Within HSE06 on r2SCAN+rVV10 geometries, a superlattice of alternating (111) layers of perovskite SrTiO$_3$ and BaZrO$_3$ (1/1 cation-layer stacking, stress-free) (remark: not checked against measurements) is found to have an E − 0.5 E(perovskite SrTiO$_3$) − 0.5 E(perovskite BaZrO$_3$) of 142.7 meV per formula unit.